DFT results

compound & symmetry & case & method & remark & result \\
\hline
AlSb & - & Ni_{i} defect, neutral charge state & r²SCAN & - & on-site spring constant k_min of nickel in the most compliant direction 1.3 eV/Å²; intermediate principal value of the onsite force-constant tensor Φii of the nickel atom 3.9 eV/Å²; on-site IFC of Ni (stiffest axis) 3.9 eV/Å² \\
alpha-Al2O3 & R-3c & Ni on Al's site, charge +1 & PBEsol & - & on-site spring constant k_min of nickel in the most compliant direction 32.2 eV/Å²; intermediate principal value of the onsite force-constant tensor Φii of the nickel atom 34.0 eV/Å²; on-site IFC of Ni (stiffest axis) 34.0 eV/Å² \\
wurtzite AlN & P63mc & Ni on Al's site, neutral, 3 unpaired electrons & HSE06 & - & on-site spring constant k_min of nickel in the most compliant direction 15.5 eV/Å²; intermediate principal value of the onsite force-constant tensor Φii of the nickel atom 16.8 eV/Å²; on-site IFC of Ni (stiffest axis) 16.8 eV/Å² \\
4H-SiC & - & Ni_{i} defect, 4H, neutral charge state & HSE06 & from a small supercell, whose images affect the defect strongly & on-site spring constant k_min of nickel in the most compliant direction 13.5 eV/Å²; intermediate principal value of the onsite force-constant tensor Φii of the nickel atom 13.7 eV/Å²; on-site IFC of Ni (stiffest axis) 13.7 eV/Å² \\
GaAs & - & Ni_{i} defect, neutral charge state & r²SCAN & - & on-site spring constant k_min of nickel in the most compliant direction 1.3 eV/Å²; intermediate principal value of the onsite force-constant tensor Φii of the nickel atom 4.5 eV/Å²; on-site IFC of Ni (stiffest axis) 4.5 eV/Å² \\
InP & - & Ni_{i} defect, neutral charge state & r²SCAN & - & on-site spring constant k_min of nickel in the most compliant direction 1.9 eV/Å²; intermediate principal value of the onsite force-constant tensor Φii of the nickel atom 1.9 eV/Å²; on-site IFC of Ni (stiffest axis) 2.3 eV/Å² \\
MgO & - & Ni_{Mg} defect, defect charge of +2 & HSE06 & - & diagonal element of the isotropic on-site force-constant matrix of Ni 32.5 eV/Å² \\
rutile SnO2 & P42/mnm, tetragonal & Ni_{Sn} defect, neutral charge state & HSE06 & - & on-site spring constant k_min of nickel in the most compliant direction 23.2 eV/Å²; intermediate principal value of the onsite force-constant tensor Φii of the nickel atom 26.7 eV/Å²; on-site IFC of Ni (stiffest axis) 32.0 eV/Å² \\
zinc-blende Ge0.5Si0.5 & - & Ni_{Ge} defect, ordered cell, neutral defect & PBEsol & rough, as its electronic state depends on the k-points; the force constants are rough & on-site spring constant k_min of nickel in the most compliant direction 10.5 eV/Å²; intermediate principal value of the onsite force-constant tensor Φii of the nickel atom 10.5 eV/Å²; on-site IFC of Ni (stiffest axis) 16.4 eV/Å² \\